Calculated properties

r²SCAN+rVV10, with polar phonons by Feynman's polaron predicts that Sc2Se2S (Immm) has an electron large-polaron effective mass of 0.516 m0 and a hole large-polaron effective mass of 0.384 m0.

r²SCAN+rVV10 predicts that GaYI (P-3m1, trigonal) has a localized surface plasmon resonance quality factor −ε1/ε2 at 633 nm of 0.00 and a reflectance (633 nm) of 46 %.

r2SCAN predicts that FeMg₂H₆ (Fm-3m, cubic) has a formation energy from the elements of -0.32 eV per atom. When it is measured, the formation enthalpy is -232.2 kJ/mol.

r²SCAN, from the optical spectrum predicts that InHgMg (I4mm, tetragonal) has an ωp,intra of 8.19 eV.

PBEsol, from the optical spectrum gives ordered NbSe₀.₅S₁.₅ (P-3m1, trigonal) (wavelength: 633, thickness: 200) an ωp,intra of 3.82 eV.

r2SCAN gives pyrite-type PdAs₂ a crystallographic density Dx of 7.77 g/cm^3, a formation energy with respect to competing phases of -101 meV atom⁻¹, a cohesive energy of 3.63 eV per atom and a N(EF) of 0.15 per eV per atom. In the lab, it shows a density of 7.93 g/cm³ (pyrite, single crystal, calculated from the measured unit cell).

r2SCAN predicts that PtMgLiSb (F-43m, cubic) has a magnetization M of 0.00 μ_B/atom.

PBEsol predicts that PtV₇ (Pm-3, cubic) has a bulk resistivity at room temperature of 57.2 μΩ·cm.

r2SCAN gives AcBiSb2O8 (P2) a theoretical smallest direct gap of 3.09 eV.

PBEsol predicts that CuLa₂RbTeS₃ (Cmcm, orthorhombic) (element: Rb) has a lowest PBEsol frequency among zone-center optical phonons and cell-doubling modes of 22 cm⁻¹.

PBEsol, harmonic gives PtRhRe (Pnma, orthorhombic) (element: Pt) a lowest Γ-point optical phonon frequency (PBEsol, negative if imaginary) of 85 cm⁻¹, a highest zone-centre vibrational frequency in PBEsol neglecting LO–TO splitting of 239 cm⁻¹, a lowest phonon frequency at cell-doubling q-points (PBEsol, negative if imaginary) of 15 cm⁻¹, a PBEsol minimum phonon frequency ω_min (negative if imaginary, otherwise set to 0) of 0 cm⁻¹, a maximum phonon frequency (PBEsol) of 239 cm⁻¹ and an average phonon frequency (PBEsol) of 158 cm⁻¹.

r²SCAN+rVV10 predicts that BaPbF6 (P1) has a theoretical energy gap of 3.24 eV.

r2SCAN gives ZnCu₃S₈ (R-3, rhombohedral) a ratio of the second-largest to the largest principal plasma energy of 1, a ⟨ε2^inter⟩ (λ = 800–2500 nm) of 9.6, an average C_abs/V of a small sphere in water (λ = 700–1350 nm) of 24.1 μm² per μm³ and an average C_abs/V of a small sphere in water (λ = 400–700 nm) of 7.7 μm² per μm³.

PBEsol predicts that ScTa2C3 (P-3m1) has an average volume per atom of 11.3 A^3/atom.

r2SCAN predicts that ordered Fe₃Ge₀.₅Si₀.₅ (P-6m2, hexagonal) has a formation energy from the elements of -0.09 eV per atom.

r²SCAN+rVV10 gives HgLi₂O₂ (I4/mmm, tetragonal) a conduction-band effective mass of 1.02 m0.